DFT results

crystal & case & functional & remark & desorption energy (E$_{des}$) of the etch product [eV] \\
\hline
ZnF$_2$(101) facet & reaction Zn(hfac)2* → Zn vacancy + Zn(hfac)2(g) at a top Zn atom (originally bonded to 5 F), simulation cell with a 1.32 nm² cross-section parallel to the surface & RPBE//r2SCAN+rVV10 & not checked against measurements; a state may be metastable; a structure isn't fully relaxed & -0.39 \\
(110) surface of α-PdCl$_2$ & reaction Pd(CH3CN)* + 2 Cl* → Pd vacancy + PdCl2(CH3CN)(g) at a top Pd atom (originally bonded to 4 Cl), simulation cell with a 1.55 nm² cross-section parallel to the surface & rev-vdW-DF2//r2SCAN+rVV10 & not checked against measurements; a state may be metastable & 3.40 \\
bixbyite-structure Y$_2$O$_3$(111) fluorinated to 3.1 F per nm² & reaction Y(NMe2)3* → Y vacancy + Y(NMe2)3(g) at a top Y atom (originally bonded to 3 O and 3 F), simulation cell with a 1.94 nm² cross-section parallel to the surface & ωB97M-V//r2SCAN+rVV10 & not checked against measurements; a state may be metastable & 7.10 \\
clean β-Ga$_2$O$_3$(010) surface & reaction GaCl3(PEt3)* + 3 H* (on O) → Ga vacancy holding 3 H + GaCl3(PEt3)(g) at a top Ga atom (originally bonded to 3 O), simulation cell with a 1.37 nm² cross-section parallel to the surface & rev-vdW-DF2//r2SCAN+rVV10 & not checked against measurements; a state may be metastable; the surface is metastable, as it has a lower form & 2.68 \\
HfF$_4$(100) surface with one added formula unit of HfF$_4$ & reaction HfH3* + F* → HfH3F(g) at the added Hf atom (originally bonded to 6 F), simulation cell with a 1.52 nm² cross-section parallel to the surface & RPBE//r2SCAN+rVV10 & not checked against measurements & 0.47 \\
GaF3(01-12) at its sixfold site & reaction Ga(C2H5)* + 2 F* → Ga vacancy + GaF2(C2H5)(g) at a top Ga atom (originally bonded to 6 F), 2.01 nm² cell & r2SCAN+rVV10 & not checked against measurements; a state may be metastable & 4.48 \\
CuI(110) & reaction Cu(PMe3)* + I* → Cu vacancy + CuI(PMe3)(g) at a top Cu atom (originally bonded to 3 I), 1.52 nm² cell & RPBE//r2SCAN+rVV10 & not checked against measurements; includes a rearrangement of the surface; the vacancy's form may be peculiar to r2SCAN+rVV10 & 0.31 \\
α-AlF$_3$(01$\bar{1}$2) with one extra AlF$_3$ formula unit & reaction Al(NH2)2* + F* → AlF(NH2)2(g) at the added Al atom (originally bonded to 5 F), simulation cell with a 1.92 nm² cross-section parallel to the surface & ωB97M-V//r2SCAN+rVV10 & not checked against measurements & 4.41 \\
Ni(111) + adatom & reaction Ni(CH3COO)* → Ni(CH3COO)(g) at the added Ni atom (originally bonded to 3 Ni), simulation cell with a 1.30 nm² cross-section parallel to the surface & r2SCAN+rVV10 & not checked against measurements & 3.74 \\
β-phase ZrF$_4$(100) with a single added ZrF$_4$ unit & reaction Zr(CF3COO)* + 3 F* → ZrF3(CF3COO)(g) at the added Zr atom (originally bonded to 6 F), simulation cell with a 1.54 nm² cross-section parallel to the surface & HSE06-D3(BJ)//r2SCAN+rVV10 & not checked against measurements & 2.32 \\
fluorinated monoclinic HfO2(-111), with 18.3 F per nm² & reaction Hf(CH3COO)2* + 2 F* → Hf vacancy + HfF2(CH3COO)2(g) at a top Hf atom (originally bonded to 6 F; already out on the surface, 6.3 Å from its lattice site), in a rebuilt form of the surface, 1.31 nm² cell & r2SCAN+rVV10 & not checked against measurements; the surface has many rebuilt forms, and lower ones may exist; the surface is metastable, as it has a lower form & 3.82 \\
SnF$_4$(001) facet & reaction Sn(PEt3)2* + 4 F* → Sn vacancy + SnF4(PEt3)2(g) at a top Sn atom (originally bonded to 6 F), simulation cell with a 1.65 nm² cross-section parallel to the surface & r2SCAN+rVV10 & not checked against measurements; a state may be metastable & 3.96 \\